Calculated properties

According to HISS, the (10-10) surface of FeCoSi (P-62m) (15.2 Å film) has a density of states within about 0.2 eV of the Fermi level of 0.128 states/eV per atom, a spin polarisation near the Fermi level of 92.44 % and a largest spin moment on one atom of 3.096 μB.
According to BEEF-vdW, trigonal Y$_3$AuZn$_2$ (#164) has a density of states within about 0.4 eV of the Fermi level of 0.874 states/eV per atom.